First-principles data

Cu5AlSi [Cmcm] by r2SCAN meta-GGA -> mean Bader charge (Cu) -0.33 e, mean Bader charge (Al) 1.60 e, mean Bader charge (Si) 0.06 e
MnFeTe4 [No. 12] by r2SCAN+rVV10 -> mean Bader basin volume (Mn) 12.3 Å³, mean Bader basin volume (Fe) 12.4 Å³, mean Bader basin volume (Te) 32.1 Å³
MgTi4GaC2 [P-6m2] by r2SCAN meta-GGA -> mean Bader charge (Mg) 0.93 e, mean Bader charge (Ti) 1.14 e, mean Bader charge (Ga) -0.95 e, mean Bader charge (C) -2.23 e
Sr2IrIn6 [No. 164] by r2SCAN meta-GGA -> plasma frequency 3.46 eV, rms Fermi velocity 5.28 ×10⁵ m/s, resistivity times mean free path 24.2 ×10⁻¹⁶ Ω m², lowest plasma frequency 3.44 eV, highest plasma frequency 3.47 eV, resistivity times mean free path along best axis 24.0 ×10⁻¹⁶ Ω m²